We ran r²SCAN+rVV10 on Y6SiTe5 in C2/m and found that its E_F-referenced center of mass of the occupied Te 5p partial DOS is -4.30 eV.
We ran r2SCAN on CmAsS in No. 11 and found that its cell volume per atom is 21.9 A^3/atom.
When Pa2O3Br4 in No. 12 is calculated with r²SCAN+rVV10, the ⟨V_Bader⟩(Pa) is 17.2 Å³, the ⟨V_Bader⟩(O) is 14.6 Å³ and the ⟨V_Bader⟩(Br) is 31.8 Å³.
When Ti4Nb4Zn in No. 139 is calculated with r2SCAN, the (ρλ)_max (worst transport axis) is 16.2 ×10⁻¹⁶ Ω m².
When UMn2Ge2 in No. 139 is calculated with r2SCAN, the Ge 4s electron count per atom (filled states) is 1.3, the E_F-referenced center of mass of the occupied Ge 4s partial DOS is -9.18 eV, the Ge 4p electron count per atom (filled states) is 3.1 and the E_F-referenced center of mass of the occupied Ge 4p partial DOS is -3.17 eV.
When beta-MnO2 is calculated with r²SCAN+U, the electron effective mass m_n* (density of states) is 0.58 mₑ, the N_c at room temperature is 1.1e+19 per cm³, the separation between the lowest conduction band and the next one of the same spin is 0.86 eV, the hole effective mass is 2.1 mₑ, the hole DOS effective mass is 2.6 mₑ and the valence band effective density of states N_v at room temperature is 1e+20 per cm³.
We ran r2SCAN on TaVSi in P4/nmm and found that its total DOS at the Fermi energy calculated with SOC is 0.50 per eV per atom and its binding energy per atom relative to free atoms (SOC included) is 6.23 eV per atom.
We ran r2SCAN on SnTa3S6 in No. 193 (remark: metallic, and in good metals electrons carry most of the heat) and found that its electronic part of the thermal conductivity at room temperature derived from the electrical resistivity via the W–F law is 10 W/mK, its B/G ratio is 1.49, its longitudinal sound velocity v_L is 4.44 km s⁻¹, its S-wave velocity V_S is 2.64 km s⁻¹, its mean acoustic wave velocity is 2.93 km s⁻¹, its θ_Debye is 315 K and its minimum lattice thermal conductivity κ_min is 0.71 W/mK.